Calculated properties

crystal & case & functional & remark & mean lattice thermal conductivity at 900 K by the Boltzmann equation in r2SCAN+U [W/(m K)] & lattice thermal conductivity in its worst direction at 900 K by the Boltzmann equation in r2SCAN+U [W/(m K)] & ratio of the best direction's lattice thermal conductivity to the worst's at 900 K by the Boltzmann equation in r2SCAN+U \\
\hline
inverse trirutile WCr$_2$O$_6$ & temperature: 900 & Boltzmann equation in r2SCAN+U & without scattering by spins & 7.47 & 7.26 & 1.09 \\